{"compound": "Pd2Pb3", "space_group": "P-3m1", "method": "PET-MAD-S 1.6 (machine-learned potential)", "lowest q = 0 optical phonon frequency ν_opt (minus sign if imaginary) [cm⁻¹]": 52.22}
{"compound": "trigonal P3Se2S", "space_group": "P-3m1", "method": "PET-MAD-S 1.6 (machine-learned potential)", "lowest q = 0 optical phonon frequency ν_opt (minus sign if imaginary) [cm⁻¹]": 89.18}
{"compound": "cubic SiGe7", "space_group": "P-43m", "system": "-1.6% isotropic strain within the (111) plane", "method": "LDA", "lowest q = 0 optical phonon frequency ν_opt (minus sign if imaginary) [cm⁻¹]": 74.16}
{"compound": "tetragonal RuNiSi4", "space_group": "P4/mmm", "method": "PBEsol", "lowest q = 0 optical phonon frequency ν_opt (minus sign if imaginary) [cm⁻¹]": 131.4}
{"compound": "rhombohedral InGaO3", "space_group": "R3c", "system": "uniaxial strain ε = +4.5% along [0001]", "method": "r2SCAN", "lowest q = 0 optical phonon frequency ν_opt (minus sign if imaginary) [cm⁻¹]": 130.5}
{"compound": "rhombohedral CuAlTi2O6", "space_group": "R3", "system": "-1.5% isotropic strain within the (0001) plane", "method": "PBEsol", "lowest q = 0 optical phonon frequency ν_opt (minus sign if imaginary) [cm⁻¹]": 99.74}
{"compound": "BiAlPAs", "space_group": "Pmm2", "method": "PBEsol", "lowest q = 0 optical phonon frequency ν_opt (minus sign if imaginary) [cm⁻¹]": 56.30}
{"compound": "γ-magnesium silver antimonide", "system": "+2.4% isotropic strain within the (001) plane", "method": "MACE-MPA-0 (machine-learned potential)", "lowest q = 0 optical phonon frequency ν_opt (minus sign if imaginary) [cm⁻¹]": 100.0}
{"compound": "antifluorite lithium sulfide", "method": "LDA", "lowest q = 0 optical phonon frequency ν_opt (minus sign if imaginary) [cm⁻¹]": 354.7, "mean high-frequency relative permittivity": 4.016}
{"compound": "cubic yttrium dialuminide", "space_group": "Fd-3m", "system": "at 1 gigapascals", "method": "MACE-MPA-0 (machine-learned potential)", "lowest q = 0 optical phonon frequency ν_opt (minus sign if imaginary) [cm⁻¹]": 117.9}
{"compound": "hexagonal LaBr3", "space_group": "P63/m", "system": "-1.2% biaxial strain in the (0001) plane", "method": "PBEsol", "lowest q = 0 optical phonon frequency ν_opt (minus sign if imaginary) [cm⁻¹]": 73.58, "mean high-frequency relative permittivity": 4.693, "isotropically averaged refractive index n(λ → ∞)": 2.166, "Δn (ne − no)": 0.100, "lab value": "LaBr3 (P63/m): refractive index = 2.05 (Ce-doped)"}
{"compound": "NaBiS2", "space_group": "R-3m", "system": "+0.8% biaxial strain in the (0001) plane", "method": "PBEsol", "lowest q = 0 optical phonon frequency ν_opt (minus sign if imaginary) [cm⁻¹]": 88.57, "mean high-frequency relative permittivity": 8.690, "isotropically averaged refractive index n(λ → ∞)": 2.948}
{"compound": "GaAlNP", "space_group": "P3m1", "system": "-1% biaxial strain in the (0001) plane", "method": "PET-OMat-S+D3(BJ) (machine-learned potential)", "lowest q = 0 optical phonon frequency ν_opt (minus sign if imaginary) [cm⁻¹]": 61.04}
{"compound": "tetragonal GaIn2SbAs2", "space_group": "I-4m2", "method": "PET-MAD-S 1.6+D3(BJ) (machine-learned potential)", "lowest q = 0 optical phonon frequency ν_opt (minus sign if imaginary) [cm⁻¹]": 43.40}
{"compound": "tetragonal Ti2CoAl", "space_group": "P4/mmm", "method": "EAM (force field)", "remark": "doubtful: it relaxed to a cell whose proportions differ from the given one's by over 8%", "lowest q = 0 optical phonon frequency ν_opt (minus sign if imaginary) [cm⁻¹]": 166.5}
{"compound": "1T-tin diselenide", "space_group": "P-3m1", "system": "uniaxial strain ε = +1% along [11-20]", "method": "PBE+D3(BJ)", "lowest q = 0 optical phonon frequency ν_opt (minus sign if imaginary) [cm⁻¹]": 123.3}
{"compound": "antimony", "system": "2D form", "method": "PBEsol", "lowest q = 0 optical phonon frequency ν_opt (minus sign if imaginary) [cm⁻¹]": 164.7}
{"compound": "monoclinic BiSbSeTe2", "space_group": "P21/m", "system": "+1.6% isotropic strain within the (010) plane", "method": "SevenNet-0+D3(BJ) (machine-learned potential)", "lowest q = 0 optical phonon frequency ν_opt (minus sign if imaginary) [cm⁻¹]": 29.69}
{"compound": "cubic sodium oxide", "space_group": "Pn-3m", "system": "using the Ag2O cell parameters", "method": "r2SCAN", "lowest q = 0 optical phonon frequency ν_opt (minus sign if imaginary) [cm⁻¹]": -132.2}
{"compound": "cubic MgFeTi4O8", "space_group": "F-43m", "method": "MACE-MPA-0 (machine-learned potential)", "lowest q = 0 optical phonon frequency ν_opt (minus sign if imaginary) [cm⁻¹]": 110.6}
{"compound": "MnFeSb", "space_group": "P-62m", "method": "PET-OMat-S (machine-learned potential)", "lowest q = 0 optical phonon frequency ν_opt (minus sign if imaginary) [cm⁻¹]": 52.69}
{"compound": "1T-hafnium diselenide", "space_group": "P-3m1", "method": "r²SCAN+rVV10", "lowest q = 0 optical phonon frequency ν_opt (minus sign if imaginary) [cm⁻¹]": 105.2}
{"compound": "monoclinic In3Na5O4", "space_group": "C2/m", "method": "SevenNet-0 (machine-learned potential)", "lowest q = 0 optical phonon frequency ν_opt (minus sign if imaginary) [cm⁻¹]": -68.18}
{"compound": "WS2", "space_group": "P63/mmc", "system": "+2.4% biaxial strain in the (0001) plane, other dimensions held", "method": "PBE+D3(BJ)", "lowest q = 0 optical phonon frequency ν_opt (minus sign if imaginary) [cm⁻¹]": 26.34}
{"compound": "orthorhombic Ta2GeSi3", "space_group": "Amm2", "method": "SevenNet-0 (machine-learned potential)", "lowest q = 0 optical phonon frequency ν_opt (minus sign if imaginary) [cm⁻¹]": 79.09}
{"compound": "orthorhombic Sr2CaZr3O9", "space_group": "Cmmm", "method": "SevenNet-0 (machine-learned potential)", "lowest q = 0 optical phonon frequency ν_opt (minus sign if imaginary) [cm⁻¹]": -155.4}
{"compound": "tetragonal TiWAl2", "space_group": "P4/mmm", "method": "EAM (force field)", "lowest q = 0 optical phonon frequency ν_opt (minus sign if imaginary) [cm⁻¹]": 74.67}
{"compound": "ReO3-type tungsten(VI) oxide", "method": "PBEsol", "lowest q = 0 optical phonon frequency ν_opt (minus sign if imaginary) [cm⁻¹]": -263.3}
{"compound": "cubic ZrPdSn", "space_group": "F-43m", "method": "PBEsol", "lowest q = 0 optical phonon frequency ν_opt (minus sign if imaginary) [cm⁻¹]": 176.3, "Δn (ne − no)": 0.000}
{"compound": "full-Heusler TiFe2Sn", "system": "biaxially strained by -2.4% in the (001) plane, cell otherwise fixed", "method": "PET-OMat-S (machine-learned potential)", "lowest q = 0 optical phonon frequency ν_opt (minus sign if imaginary) [cm⁻¹]": 233.8}
{"compound": "CuPt-ordered InGaSb2", "system": "at 2 gigapascals", "method": "PBE", "lowest q = 0 optical phonon frequency ν_opt (minus sign if imaginary) [cm⁻¹]": 34.36}
{"compound": "tetragonal Ga3AsSb2", "space_group": "I-4m2", "system": "uniaxial strain ε = -2.4% along [001]", "method": "r2SCAN", "remark": "doubtful: the differences between the cells may be largely numerical noise or rounding", "lowest q = 0 optical phonon frequency ν_opt (minus sign if imaginary) [cm⁻¹]": 45.63}